Computed values

titanium dioxide (P4₂/nmc) by r2SCAN+rVV10 → DOS effective mass of electrons mde 1.23 m₀, effective electron mass mn* in the direction of lowest mass 0.60 m₀, m*e along the heaviest axis 6.05 m₀, interband spacing to the next-higher band at the electron band edge 0.46 eV, DOS effective mass md* for holes 6.81 m₀, mh* along the lightest direction 1.40 m₀; vs measured: TiO2 (anatase, I41/amd): electron mass 1 m_e (approximate), hole mass 0.8 m_e (298 K)
olivine LiInGeO₄ by r2SCAN+rVV10 → DOS effective mass of electrons mde 0.34 m₀, effective electron mass mn* in the direction of lowest mass 0.32 m₀, m*e along the heaviest axis 0.36 m₀, interband spacing to the next-higher band at the electron band edge 2.05 eV, DOS effective mass md* for holes 4.56 m₀, mh* along the lightest direction 0.92 m₀
HgCd₂F₆ (I4/mmm) by r2SCAN+rVV10 → DOS effective mass of electrons mde 0.40 m₀, effective electron mass mn* in the direction of lowest mass 0.40 m₀, m*e along the heaviest axis 0.42 m₀, interband spacing to the next-higher band at the electron band edge 3.29 eV, DOS effective mass md* for holes 38.77 m₀, mh* along the lightest direction 10.84 m₀
InZrF₇ (P2₁) by r2SCAN+rVV10 → DOS effective mass of electrons mde 6.23 m₀, effective electron mass mn* in the direction of lowest mass 2.45 m₀, m*e along the heaviest axis 15.89 m₀, interband spacing to the next-higher band at the electron band edge 0.16 eV, DOS effective mass md* for holes 27.20 m₀, mh* along the lightest direction 30.08 m₀
double perovskite lead scandium antimonate by r2SCAN+rVV10 → DOS effective mass of electrons mde 0.67 m₀, effective electron mass mn* in the direction of lowest mass 0.32 m₀, m*e along the heaviest axis 0.32 m₀, interband spacing to the next-higher band at the electron band edge 1.44 eV, DOS effective mass md* for holes 1.82 m₀, mh* along the lightest direction 0.74 m₀
PbCd2F6 (P-31m) by r2SCAN+rVV10 → DOS effective mass of electrons mde 0.68 m₀, effective electron mass mn* in the direction of lowest mass 0.64 m₀, m*e along the heaviest axis 0.82 m₀, interband spacing to the next-higher band at the electron band edge 3.32 eV, DOS effective mass md* for holes 2.08 m₀, mh* along the lightest direction 1.31 m₀
TlScF6 (R-3) by r2SCAN+rVV10 → DOS effective mass of electrons mde 0.87 m₀, effective electron mass mn* in the direction of lowest mass 0.85 m₀, m*e along the heaviest axis 0.94 m₀, interband spacing to the next-higher band at the electron band edge 3.14 eV, DOS effective mass md* for holes 16.04 m₀, mh* along the lightest direction 7.44 m₀